Cr4TaW4 (I4/mmm) (pressure: 12 GPa) was studied in r²SCAN+rVV10, where its electronic DOS in a window of about ±0.2 eV centered on the Fermi energy equals 0.490 states/eV per atom.

Within DFT-r2SCAN, Ag3Mn (P4/mmm) (sheared by +3.6% between the [110] and [001] axes) is found to have a net magnetization of 0.00 μB/atom.

Within rVV10, CCl3F3Si (C2/m) (pressure: 1.5 GPa) is found to have a wavenumber of the lowest-lying optical phonon at the Brillouin zone centre (negative if imaginary) of 18.24 cm-1.

Within DFT-HSE06, A15 GeV3 (Pm-3n) (under uniaxial strain of -1.5% in the [110] direction) is found to have a calculated band gap of 0.00 eV. Experiment gives unstrained GeV3 (A15, Pm-3n) a band gap of 0 eV (a metal, no gap).

Within GW (G0W0 from PBE), SnO2 (Fd-3m) is found to have a calculated band gap of 3.60 eV. As measured, SnO2 (P42/mnm) has a band gap of 3.54 eV.

Within evGW0@r²SCAN, N3PSi2 (P2_1) (lattice parameters set to Ge2PN3 values) is found to have a calculated direct gap E_g,dir of 3.031 eV and a median energy of optical transitions of 6.803 eV.

BaGeRhSr (R3m) ((0001) in-plane biaxial strain of -3%) was studied in DFT-r2SCAN, where its atomic volume equals 33.5 Å3/atom.

Ba2TlSbO6 (P4/mmm) (P4/mmm order with 33% unlike pairs) was studied in DFT-r2SCAN, where its mass density equals 7.601 g/cc and its avg. NN distance r_NN equals 2.215 angstrom.

Within DFT-r2SCAN, MgZnO2 (Cm) (-1.6% biaxial strain in the (001) plane) is found to have an elastic strain energy of 3.710 meV/atom and an average in-plane stress (tensile positive) of -3.082 GPa.

Within SevenNet-l3i5 (machine-learned potential), BaGa2P2O7 (R32) (remark: without LO-TO splitting) is found to have a top zone-centre optical mode of 944 cm-1.

ordered CoGa0.8Al0.2 (P4/mmm) was studied in DFT-PBEsol (remark: without LO-TO splitting), where its top zone-centre optical mode equals 369 cm-1.

AuBa2Rh (R3m) was studied in DFT (LDA) (remark: doubtful), where its mean Fermi velocity ⟨v_F⟩ equals 1.974 10⁵ m/s.